Computed values

compound & space group & system & method & result \\
\hline
Mg4SeTe3 & P3m1 & neutral Mg vacancy (site 2 of 4), under -1% of biaxial strain in the (0001) plane (on the ordered crystal's own axes), 32-atom cell & DFT (LDA) & mean outward shift of the defect site's first shell of neighbours -0.278 Å; largest shift of a host atom 0.369 Å \\
hexagonal Hf3Zr(11-20) slab & P-6m2 & slab thickness = 4.8 Å & PET-OMat-S (machine-learned potential) & surface energy 1.68 J/m2 \\